{"formula": "TiW6", "sg": "C2/m, No. 12", "xc": "DFT-PBEsol", "a-axis lattice constant [Å]": 18.04, "lattice constant b [Å]": 4.448, "cell parameter along the c axis [Å]": 2.744, "density ρ [g/cm3]": 17.45, "nearest-neighbor distance averaged over all atoms [Å]": 2.705, "conventional unit cell angle β [°]": 96.03}
{"formula": "Ag3VO4", "sg": "P-1, No. 2", "xc": "DFT-r2SCAN", "a-axis lattice constant [Å]": 4.986, "lattice constant b [Å]": 5.618, "cell parameter along the c axis [Å]": 9.561}
{"formula": "Mo3TlSe3", "sg": "P63/m, No. 176", "case": "Ag replacing Tl (AgTl), substituted fraction x = 1/4", "xc": "DFT-PBEsol", "a-axis lattice constant [Å]": 8.713, "cell parameter along the c axis [Å]": 4.483, "⟨dNN⟩ (dopant site, 12-fold coordination) [Å]": 3.443, "relative change in volume per atom [%]": -0.683}
{"formula": "BaZrO3", "sg": "R-3m", "case": "Bi substituting for Zr, under -2% of biaxial strain in the (111) plane, 25% Bi", "xc": "DFT-PBE", "a-axis lattice constant [Å]": 5.860, "cell parameter along the c axis [Å]": 7.604, "⟨dNN⟩ (dopant site, 6-fold coordination) [Å]": 2.184, "relative change in volume per atom [%]": 2.263}
{"formula": "PbGeSi4", "sg": "P3m1, No. 156", "xc": "DFT-PBE", "a-axis lattice constant [Å]": 4.068, "cell parameter along the c axis [Å]": 10.06, "density ρ [g/cm3]": 4.515, "nearest-neighbor distance averaged over all atoms [Å]": 2.418, "separation of the closest pair of atoms [Å]": 2.350}
{"formula": "WCrO6", "sg": "P4/n", "xc": "rev-vdW-DF2", "a-axis lattice constant [Å]": 4.947, "cell parameter along the c axis [Å]": 8.413, "density ρ [g/cm3]": 5.352, "nearest-neighbor distance averaged over all atoms [Å]": 1.729, "average layer spacing d_avg [Å]": 8.413}
{"formula": "4H-NbSe2", "xc": "PBE+D3(BJ)", "a-axis lattice constant [Å]": 3.421, "cell parameter along the c axis [Å]": 24.44, "density ρ [g/cm3]": 6.726, "nearest-neighbor distance averaged over all atoms [Å]": 2.589, "average layer spacing d_avg [Å]": 6.110, "measured": "a = 3.449, c = 25.19 Å (layered hexagonal), density = 6.28 g/cm³ (layered hexagonal)"}
{"formula": "Mo2ReS6", "sg": "Cm, No. 8", "xc": "PBE+D3(BJ)", "a-axis lattice constant [Å]": 16.32, "lattice constant b [Å]": 3.132, "cell parameter along the c axis [Å]": 6.250, "density ρ [g/cm3]": 6.195, "nearest-neighbor distance averaged over all atoms [Å]": 2.388, "conventional unit cell angle β [°]": 106.8}